DFT results

compound	space group	case	functional	remark	result
Sc5Si3 (101) surface	I4/mcm	4.8 Å slab	r2SCAN meta-GGA	-	surface energy 1.38 J/m2
CuRh3Ti2	-	(10-10)-cut slab, roughly 7 Å in thickness, a {211} face of the cubic parent, outermost copper substituted with gold	BEEF-vdW	-	density of states within about 0.2 eV of the Fermi level 0.798 states/eV per atom
Mo12AlTi	P2/m	-	r2SCAN meta-GGA	-	density 9.334 g/cm³; mean distance to the nearest neighbour 2.670 Å; lattice constant a 6.885 Å; lattice constant b 4.440 Å; lattice constant c 7.692 Å; β of the conventional cell 111.9 °
IrCu7	Pmmm	-	HSE06 hybrid DFT	-	calculated band gap 0.00 eV
Ga3In4As4Sb3	R3m	-	N12	-	formation energy -0.12 eV/atom
GeS2 (010) surface	Fdd2	15.0 Å slab	optB88-vdW	doubtful: it includes the strain energy of another functional's geometry	surface energy 0.36 J/m2
Pd6La2P	-	(0001)-cut slab, around 11 Å in thickness, indices relative to the ordered structure's axes	HSEsol	-	calculated band gap 0.00 eV
Sn3NiPt2La3 (10-10) surface	P-62m	19.7 Å slab	r2SCAN+rVV10	-	surface energy 1.33 J/m2